ZnCd2SnSe4 (space group P1, No. 1)
functional: r2SCAN
mean electron effective mass: 0.57 m_e

CaV2O6 (calcium metavanadate) (space group C2/m, No. 12), ε_[010] = -0.5%, uniaxial
functional: MS0
remark: doubtful
mean electron effective mass: 6.79 m_e

Mg5CaAs4 (space group P-3m1, No. 164)
functional: HSE06
mean electron effective mass: 0.33 m_e

ZrTiO4 (space group Pmmm), +1.2% uniaxial strain along [010]
functional: LDA
mean electron effective mass: 0.89 m_e

PtCaO3 (space group P63/mmc, No. 194)
functional: PBEsol
mean electron effective mass: 0.84 m_e

KCO2H (space group Cmcm)
functional: optPBE-vdW
mean electron effective mass: 2.35 m_e

Te (space group R-3), at 1.5 GPa
functional: HSE06+D3
mean electron effective mass: 0.14 m_e
observed: Te (P3121) at ambient pressure: electron mass 0.08 m_e

RhNaS2 (space group P-3m1, No. 164)
functional: revTPSS
mean electron effective mass: 0.38 m_e